optB88-vdW//rev-vdW-DF2 predicts that the elementary step SiHCl3* → SiHCl2* + Cl* on the Co/Si-terminated CoSi(100) surface precovered by 3.2 Me-amd nm⁻² (1.56 nm² cell, Me-amd: N,N'-dimethylacetamidinate) (remark: not checked against measurements; the layer rearranges into a lower form than its reference; the layer has a lower arrangement that the search missed) has an energy of reaction with all species adsorbed separately of -0.52 eV.
r2SCAN ΔSCF predicts that the (Ti_Ga–O_i) defect complex in beta-Ga2O3 (charge -1, on the Ga site with 6 O at 1.94 to 2.07 Å, atom: Ti with 7 O at 1.91 to 2.36 Å, part of the defect) (remark: such values missed their lab check, which had only other elements) has a Ti 2p core-level shift with respect to Ti_Ga in the +1 charge state of -1.65 eV, a Ti 2p initial-state CLS vs. Ti_Ga (q = +1) of -1.61 eV and a Ti 2p XPS shift due to final-state effects (referenced to titanium substituting for gallium in the +1 charge state) of -0.04 eV.
r2SCAN meta-GGA gives an O_i center in cubic Y2O3 (Ia-3) (charge +2, C1 symmetry, local vibrational mode: the highest of 2) a kinetic energy distribution (KED) fraction for the O atom in the defect of 0.54, a mode KE fraction on an O neighbour at 1.47 Å from the defect O (higher value of 2 such neighbours) of 0.25, a mode localization by kinetic energy fraction on the more weakly participating of 2 O neighbors 1.47 Å from the defect's O of 0.20 and a displacement angle θ relative to ⟨110⟩ (defect O) of 18 degrees.
LDA on r2SCAN+rVV10 geometries predicts that a free-standing (001) slab of antipolar orthorhombic (Pbca) HfO2 with 6 cation layers (hkl for a 10.0 × 5.2 × 5.0 Å cell, adsorbate-free, 2 Hf → Gd substitution + 1 O vacancy per 52 Å² cell, Gd in cation layer 2 (surface = 1)) (remark: not checked against measurements; includes a move of the O vacancy to the surface) has a dopant solution energy (bixbyite Gd2O3 consumed, monoclinic HfO2 formed) of -0.072 eV per Gd and a vacuum-level offset of the doped film minus that of the undoped film (dopant-side face relative to the opposite face) of 0.02 eV.
rev-vdW-DF2 predicts that the band of the symmetric C-H stretch of CH3 bonded to C (6 modes per cell) at the reacting site after the step O-H* + Hf(OiPr)4 → O-Hf(OiPr)3* + iPrOH on α-cristobalite SiO2(101) slab bearing 4.9 single silanols (≡Si-OH) per square nanometer of surface (computational cell 1.6 nm² in area) (remark: not checked against measurements; the product may have lower forms) has an infrared band strength per cell for out-of-plane polarisation of 22 km/mol.
r2SCAN+rVV10 predicts that a surface O atom (bonded to 3 Zn, and to Zn of the adsorbate; level with the adsorbate-free surface's top heavy atom) beside the adsorbed product of the step O-ZnEt* + N2O → O-Zn(OEt)* + N2 (earlier: ZnEt2 binds at O-H and loses Et as C2H6) on hydroxylated wurtzite ZnO(0001), with 5.6 bridging OH per nm² (coverage 0.92 per nm²) (remark: the slab has an unscreened polarization field; the product may have lower forms) has a shortest O-Zn bond distance of 2.03 Å, a maximum O–Zn bond length of 2.22 Å and a d(O–Zn_ads) of 1.85 Å.
HSE06 hybrid DFT gives the (Ga_In–N_O) defect complex in bixbyite In2O3 (charge +3, spin 1, on the In site with 6 O at a mean 2.19 Å, about C1 symmetry, nucleus: O with 1 Ga at 1.97 Å and 3 In at 2.19 to 2.24 Å, 2.99 Å from the atom with the most spin) (remark: the ground state is unsure) an oxygen-17 hyperfine interaction tensor eigenvalue closest to zero of -1.49 MHz, a ¹⁷O principal hyperfine coupling constant (middle by magnitude) of -1.56 MHz, a principal component of A(¹⁷O) with the largest absolute value of -8.49 MHz and a core contribution to the ¹⁷O Fermi contact term of 1.77 MHz.
HSE06 hybrid DFT predicts that a Si atom (bonded to 3 O at 1.63 to 1.64 Å; 1.5 Å from the defect's centre; 4.1 Å into the amorphous SiO2 from the interface) at an O vacancy (charge 0; 4.6 Å into the amorphous SiO2 from the interface) in a stack of SiO2 on 4H-SiC(1-100) (remark: one small model of the interface) has a ground-state Si partial charge from intrinsic atomic orbitals of 1.39 e.
PBE0-D3(BJ) on r2SCAN+rVV10 geometries predicts that the reaction Si-N + HCl → Si-Cl + H-N of one molecule with one Si-N bond in glassy Hf2Si2O5N2 (one representative bond, length 1.72 Å, reacting Si center with 2 O and 2 N neighbors, departing N with 3 Si at 109° and 128° relative to the bond) (remark: not checked against measurements; a learned potential made the glass; other bonds change too; the search is unsure in glasses with a metal) has an energy of the pre-reaction complex relative to the gas-phase molecule and the bare glass of 1.82 eV.
r2SCAN+rVV10 predicts that the band of the C-H stretch of CH3 bonded to N (the higher in wavenumber of 2 such; 2 modes per cell) at the reacting site after the step SiMe2(NMe2)2 → SiMe2(NMe2)* + NMe2* on bare α-Al2O3(0001) (1.4 nm² cell) (remark: not checked against measurements; other bonds also changed, which the equation doesn't show; the product may have lower forms) has an infrared band strength per cell for out-of-plane polarisation of 9.6 km/mol.
rev-vdW-DF2//r2SCAN+rVV10 gives (dimethylamino)trimethylsilane (DMATMS) adsorbed on the bare InAs(110) surface (molecular adsorbate, areal density 0.64 nm⁻²) (remark: the same calculation in r2SCAN+rVV10 missed its lab check) an energy of adsorption, negative when adsorption is favorable of -0.87 eV.
rev-vdW-DF2//r2SCAN+rVV10 gives the etch step CHF3(g) → CHF2 (on 1 Ni) + F (on 3 Ni) (CHF3 breaking its C-F bond) on clean Ni(111) (periodic surface cell, 0.83 nm² in area) (remark: not checked against measurements) an intrinsic activation energy (relative to the adsorbed reactant) of 1.56 eV, a transition-state energy vs. reactants at infinite separation of 1.43 eV, a reverse activation barrier, Ea,rev of 1.49 eV and an overall barrier height, max(Ej − Ei) for state j after state i of 1.56 eV.